TiO<sub>2</sub> termination of the clean tetragonal SrTiO<sub>3</sub>(001) surface, etch step *OH + *OH → *O + H2O(g) (H2O forming from OH and a neighbouring OH; once the site has reacted with 2 HCl), periodic surface cell, 1.21 nm² in area / HSE06-D3(BJ)//r2SCAN+rVV10 (remark: not checked against measurements; the initial surface may have a lower form) / activation energy barrier: 0.90 eV / energy barrier of the back reaction from the adsorbed products: 0.14 eV
monoclinic HfO<sub>2</sub> (P2<sub>1</sub>/c), complex formed by nitrogen in an interstitial position and titanium on the hafnium site, in the q = +3 charge state / DFT (r2SCAN) (remark: such values missed their lab check) / initial-state O 1s core-level binding energy shift relative to the pristine crystal for an atom 2.4 Å from the defect center: 0.33 eV / initial-state O 1s core-level binding energy shift relative to the pristine crystal for an atom 3.1 Å from the defect center: 1.12 eV / initial-state O 1s core-level binding energy shift relative to the pristine crystal for an atom 3.3 Å from the defect center: 0.96 eV / initial-state O 1s core-level binding energy shift relative to the pristine crystal for an atom 3.7 Å from the defect center: 0.60 eV
amorphous In-Ga-Zn oxide (In:Ga:Zn = 4:1:1), 48 In atoms, defect-free, quenched sample 5 / DFT (r2SCAN) (remark: not checked against measurements; a learned potential made the glass) / mean initial-state ΔE<sub>B</sub>(In 1s) for the 20 sites with In–O coordination number 5 (zero at the mean of all In sites): 0.08 eV / mean initial-state ΔE<sub>B</sub>(In 1s) for the 28 sites with In–O coordination number 6 (zero at the mean of all In sites): -0.06 eV
(100) surface of β-ZrF<sub>4</sub> with one ZrF<sub>4</sub> unit added, reaction Zr* + CO(g) → Zr(CO)* at the added Zr atom (originally bonded to 6 F), periodic surface cell, 1.54 nm² in area / rev-vdW-DF2//r2SCAN+rVV10 (remark: not checked against measurements) / ΔE<sub>uptake</sub> of the ligand: -0.43 eV